Calculated properties

Formula	Symmetry	Functional	Calculated E_g [eV]
Sc2SnO5	Cmc21, no. 36	DFT (PBEsol)	2.14
AuLi2Zn	F-43m, no. 216	hybrid DFT (HSE06)	0.00